At the HSE06 level, a (010)-oriented surface of In₂CrTeO₈ [Cmmm, no. 65] (film thickness 6.9 Å) shows a total magnetic moment per atom of 0.2 Bohr magnetons per atom.
At the r2SCAN level, a (11-20)-oriented surface of LaCo₂ [P6/mmm, no. 191] (film thickness 5.8 Å) shows a vacuum work function of 3.0 eV.
At the PBEsol level, an Al-on-Cd substitution (Al_{Cd}) (site 5 of 5) in Cd₅Zn₂S₇ [P1, no. 1] (1 of 10 replaced) shows a calculated largest energy gap near the Fermi level of 1.185 eV and a calculated occupied-unoccupied gap of 0.000 eV.
According to r²SCAN+D3(BJ)-ATM, the (11-20) surface of InAl4AsSb4 [R3m] (4.3 Å film) has a specific surface energy of 0.6 J m⁻².
According to HSE06, a Nb-on-Ti substitution (Nb_{Ti}) (site 3 of 3) in Na2Ti3O7-type Li₂Ti₃O₇ (1 of 12 replaced) (remark: doubtful: it includes the strain energy of another functional's geometry) has a substitutional energy of 2.5 eV.
At the r²SCAN-L level, a neutral Ag-on-Al antisite (next to 2 Ag and 10 Al) in Ag5Al7 [P2/m] (24-atom cell) shows a density of states within about 0.4 eV of the Fermi energy of 0.331 states/eV per atom.
According to PBEsol, Hf₆CN₅ [R-3, no. 148] has a density of states within about 0.4 eV of the Fermi energy of 0.232 states/eV per atom.
According to HSE06, neutral Xe in an interstitial position (Xeᵢ) in RbNaCuAs [P2₁/m, no. 11] (32-atom cell, chemical potentials of the pure elements) (remark: doubtful: it includes the strain energy of another functional's geometry) has a defect formation energy of 2.3 eV.
At the r2SCAN level, a Ba-on-Sr substitution (Ba_{Sr}) (site 1 of 2) in Sr₂CrN₃ [P-1, no. 2] (1 of 12 replaced) shows a substitutional energy of 0.4 eV.
At the HSE06 level, Ca₆SSe₃Te₂ [C2/m, no. 12] shows an atomic volume of 28 Å3/atom.
According to r²SCAN+SOC, a (001)-oriented surface of ZrRh₈Sb₂ [Immm, no. 71] (film thickness 12.1 Å) has a density of states within about 0.2 eV of the Fermi energy of 0.994 states/eV per atom.
According to LDA, a 2D slab of Sb₂OSSe [C2/m, no. 12] (1-layer) has an EA of 3.6 eV.